Calculated properties

Compound	Space group	Case	Theory	Highest power factor over relaxation time (300 K) [×10¹⁰ W/(m K² s)]	Highest power factor over relaxation time (600 K) [×10¹⁰ W/(m K² s)]	Highest power factor over relaxation time (900 K) [×10¹⁰ W/(m K² s)]
BeSe₄Zn₃	#215	electron carriers	r²SCAN with spin–orbit coupling	1.6	4.4	7.9
CuAu-I ordered In₀.₅Ga₀.₅As	#115	mobile holes (h⁺)	HSE06 with spin–orbit coupling	6.2	24	50
CaGa₂O₆Te	#15	mobile holes (h⁺)	HSE06 with spin–orbit coupling	17	23	21
AgBiO₈S₂	#148	electron carriers	r²SCAN with spin–orbit coupling	3.6	4.9	4.4